Calculations on HfTiSi4 [Amm2] with SevenNet-l3i5 (machine-learned potential) yield a bulk modulus of 149 GPa. With PET-MAD-S 1.6+D3(BJ) (machine-learned potential), we obtain for monoclinic HfTiBr₆Cl₂ [P2] a bulk modulus of 13 GPa.